Crystal & Symmetry & System & Method & Work function [eV] \\
\hline
PbBi & P4/mmm & (110) surface, 12.5 Å film & PW91 & 3.9 \\